Calculated properties

Calculations on a Cl atom (bonded to Cl) of intact adsorbed Cl2 on fluorinated m-HfO2(001) with 7.6 bridging F/nm² (adsorption density 0.95 nm⁻²) with HSE06 ΔSCF on r²SCAN+rVV10 geometries (remark: its lab check passed, but had no case like this; one of several forms of this termination; the surface is metastable, as it has a lower form; less sure, as electrons probably drifted into a level that the hole pulls down) yield a core-level Cl 2p3/2 binding energy (from the vacuum level of the adsorbate-free surface, calibrated to one measured line) of 206.08 eV.